Compound	Space group	Case	Method	Result
Nb5C2N3	P-6m2, hexagonal	Cl incorporated on the C sublattice, 1 in 8	DFT (PBEsol)	substitution energy -0.15 eV
ThOS	P4/nmm	(100) surface, 5.9 Å film	DFT (PBEsol)	ionization energy 5.35 eV